formula & symmetry & functional & result \\
\hline
F12 La1 Sb3 & P1, no. 1 & r2SCAN+D3 & ρ 4.78 g/cm^3 \\
Au1 Cu2 K3 Te3 & P6$_{3}$/mmc, no. 194 & DFT (PBE) & ρ 4.91 g/cm^3; energy above the lowest-energy combination of other phases 21 meV per atom; cohesive energy per atom 2.82 eV per atom; density of states at the Fermi energy 0.01 per eV per atom \\
B1 Ca1 N3 Sr2 & P4/mmm, no. 123 & r2SCAN meta-GGA & ρ 3.85 g/cm^3; energy above the lowest-energy combination of other phases 18 meV per atom; cohesive energy per atom 4.89 eV per atom \\
Eu1 N2 O3 P2 & C2, no. 5 & r2SCAN meta-GGA & ρ 4.75 g/cm^3; energy above the lowest-energy combination of other phases 76 meV per atom; cohesive energy per atom 5.33 eV per atom \\
Fe1 K1 O2 & P4$_{1}$2$_{1}$2, no. 92 & r2SCAN+U & ρ 3.26 g/cm^3; energy above the lowest-energy combination of other phases -69 meV per atom \\
Li5Rh3O8 & R-3m & r2SCAN meta-GGA & ρ 5.40 g/cm^3; energy above the lowest-energy combination of other phases 5 meV per atom; cohesive energy per atom 4.49 eV per atom; density of states at the Fermi energy 0.06 per eV per atom \\
As2 Ba1 Fe1 Rh1 & I$\bar{4}$m2, no. 119 & r2SCAN meta-GGA & ρ 6.91 g/cm^3; energy above the lowest-energy combination of other phases 37 meV per atom; cohesive energy per atom 4.35 eV per atom; density of states at the Fermi energy 0.73 per eV per atom \\
F2 H1 In1 O1 & Cc, no. 9 & r2SCAN+rVV10 & ρ 5.09 g/cm^3; energy above the lowest-energy combination of other phases -13 meV per atom; cohesive energy per atom 4.11 eV per atom \\
Cs2 I4 Mn1 & P2$_{1}$/m, no. 11 & r2SCAN+U+rVV10 & ρ 4.23 g/cm^3; energy above the lowest-energy combination of other phases 5 meV per atom \\
Be1 Cu1 P1 & F$\bar{4}$3m, no. 216 & r2SCAN meta-GGA & ρ 4.55 g/cm^3 \\
CsCoO2 & P-1 & r2SCAN+U & ρ 4.89 g/cm^3 \\
ullmannite-type PdSbTe & - & DFT (PBE) & ρ 8.07 g/cm^3; energy above the lowest-energy combination of other phases -30 meV per atom; cohesive energy per atom 3.30 eV per atom; density of states at the Fermi energy 0.47 per eV per atom \\